We ran EAM (force field) on the (0001) surface of W5Ta2 in R-3m, no. 166 (12.9 Å slab) and found that its surface energy σ is 3.1 J m-2.

When Au at the Pt position (AuPt) (next to 10 Pt and 2 Sc) in Pt7Sc in Fm-3m, no. 225 (1 in every 28 substituted) is calculated with HSE06, the DOS within ~0.4 eV of E_F is 0.708 states/eV per atom.

When a (101) film of Fe8N (about 8 Å thick) is calculated with BLYP, the DOS within ~0.2 eV of E_F is 0.954 states/eV per atom, the spin polarization P close to the Fermi level is -23.33 % and the highest spin magnetic moment among all atomic sites is 2.757 Bohr magnetons.

We ran vdW-DF3-opt1 on PbIn2F4 in I4/mmm, no. 139 and found that its average volume per atom is 19 Å3/atom.

We ran BLYP+D3(BJ) on the (110) surface of CdMgRb2F6 in Fm-3m, no. 225 (11.9 Å slab) and found that its calculated minimum direct band gap is 2.908 eV.

We ran r²SCAN on a neutral Ti vacancy (6-fold site) in Ti3AlN2 in P63/mmc (48-atom cell) and found that its average outward displacement of the defect's nearest neighbors is 0.072 Å and its greatest distance moved by any host atom is 0.101 Å.

When the (100) surface of PbFCl-type NdSF (3.9 Å slab) is calculated with r²SCAN, the highest spin magnetic moment among all atomic sites is 2.965 Bohr magnetons.

When Cd2ZnMg3S4Se2 in P1, no. 1 is calculated with r²SCAN, the avg. distance from Zn to its 4 NNs is 2.380 Å.

We ran r2SCAN+D3(BJ) on Zr substituting for Hf in HfTiSnS6 in R3 (1 in 4) and found that its a is 6.205 Å, its unit-cell parameter c is 17.58 Å, its doped-site bond distance d_avg, averaged over the 6 nearest neighbours is 2.564 Å and its volume change per atom is 0.114 %.

When substitutional K on the Rb site in vacancy-ordered double perovskite rubidium hexachloroplatinate in No. 225 (1/8 substitution) is calculated with PBEsol, the substitutional energy is 0.1 eV.

We ran BEEF-vdW on the (11-20) surface of RhV2C in R3m, no. 160 (7.1 Å slab) and found that its DOS within ~0.2 eV of E_F is 1.005 states/eV per atom.

When AlAgMg2Se4 in I-42m, no. 121 is calculated with TASK, the calculated minimum direct band gap is 3.656 eV.

When the (110) surface of Ba8Au2P in C2/m (15.9 Å film) is calculated with r²SCAN, the calculated E_gap is 0.0 eV.

When P at the N position (PN) in CsC2N2I3 in Pmmn, no. 59 (1 in every 8 substituted) is calculated with r2SCAN+D4, the substitutional energy is 1.6 eV.

We ran HSE06 on Ag at the Hg position (AgHg) in mercury selenide in P42/mnm, no. 136 (1 in every 16 substituted) (remark: doubtful: it includes the strain energy of another functional's geometry) and found that its substitutional energy is 1.0 eV.

When the (11-20) surface of TaMo3C2N2 in P-6m2 (7.2 Å film) is calculated with r²SCAN, the DOS within ~0.2 eV of E_F is 0.452 states/eV per atom.